Simulation summary

## ordered Ca3Ga0.5Al0.5, thin (100)-oriented layer, approximately 13 Å in thickness, {110}-oriented in the parent tetragonal frame, cadmium in place of the outermost aluminum
GGA-PBEsol results
calculated E_gap: 0.0 eV